RbK2I3 (Immm), (010) surface, 10.7 Å film by HSE06 => electron affinity 1.44 eV
intermetallic V2Fe3Al, (101) film, about 11 Å thick ({310} on the underlying cubic axes) by PBEsol => density of states within about 0.2 eV of the Fermi level 0.737 states/eV per atom, spin polarisation near the Fermi level -10.99 %, largest spin moment on one atom 1.813 μB
α-Zn3P2 (P42/nmc), W substituting for Zn (site 1 of 3), 1 in 24 by r²SCAN => substitution energy 2.56 eV
HfTaSe3Te (P3m1, no. 156), neutral antisite Ta on the Hf sublattice, 24-atom cell, from the pure elements by BEEF-vdW (remark: doubtful: it includes the strain energy of another functional's geometry) => formation energy 1.79 eV
NbMnCoGa (F-43m) by MACE-MPA-0 (machine-learned potential) => longitudinal speed of sound in a polycrystal 5.789 km/s, transverse speed of sound in a polycrystal 3.117 km/s, elastic Debye temperature 435.2 K
ordered LaYbSe2.5S0.5 (Cm, no. 8) by r²SCAN => mean distance from S to its 2 nearest neighbours 2.719 Å, mean distance from Se to its 2 nearest neighbours 2.786 Å
calcium hexafluorotitanate, (001) film, about 8 Å thick by HSE12s => calculated band gap 7.62 eV
intermetallic TiNb2Mo3 (P4/mmm, no. 123) by PBEsol => density of states within about 0.2 eV of the Fermi level 1.058 states/eV per atom
BaCo2P2O8 (P-3), neutral P vacancy, 39-atom cell by HSE06 => mean outward shift of the defect site's first shell of neighbours 0.461 Å, largest shift of a host atom 0.586 Å
Ti2CO, (110) film, about 8 Å thick, with Mn for the outermost Ti by PBEsol => density of states within about 0.2 eV of the Fermi level 0.424 states/eV per atom, spin polarisation near the Fermi level -0.93 %, largest spin moment on one atom 1.353 μB
palladium tantalum telluride (PdTa2Te6) (C2/m, no. 12), sheet, 1 layer by HSE06 => density of states within about 0.2 eV of the Fermi level 0.150 states/eV per atom
intermetallic MnAu2Al (P63/mmc, no. 194), neutral Au monovacancy, 32-atom cell, from the pure elements by HSE06 (remark: doubtful: it includes the strain energy of another functional's geometry) => formation energy 1.60 eV